Calculated properties

monoclinic Tb(IO3)3 (P21/c) | DFT (r2SCAN) | electron mass (at 5° from a) 1.3 m_e | electron mass (along b) 2.7 m_e | electron mass (at 5° from the normal to the ab plane) 6.6 m_e
rhombohedral K4BiSc3O8 (R-3m) | DFT (r2SCAN) | electron mass (in the ab plane) 1.2 m_e | electron mass (along c) 1.2 m_e
C14H20N2NaO2P (Cc) | r²SCAN+rVV10 | electron mass (along a) 1.4 m_e | electron mass (along b) 4.8 m_e | electron mass (normal to the ab plane) 32 m_e
monoclinic KLiZn2Cl6 (C2/c) | r²SCAN+rVV10 | electron mass (at 11° from c) 0.48 m_e | electron mass (at 11° from the normal to the bc plane) 0.55 m_e | electron mass (along b) 0.61 m_e
orthorhombic Gd2TiO5 (Pnma) | DFT (r2SCAN) | electron mass (along b) 1.5 m_e | electron mass (along c) 2.0 m_e
monoclinic K3Ba2PaO6 (C2/m) | DFT (r2SCAN) | electron mass (along b) 5.5 m_e | electron mass (at 3° from a) 5.6 m_e | electron mass (at 3° from the normal to the ab plane) 14 m_e
monoclinic Co6OF11 (C2) | r²SCAN+U | electron mass (along b) 4.7 m_e
tetragonal MnSn2Cl6 (P42/mnm) | r²SCAN+U+rVV10 | electron mass (in the ab plane) 1.3 m_e | electron mass (along c) 1.1 m_e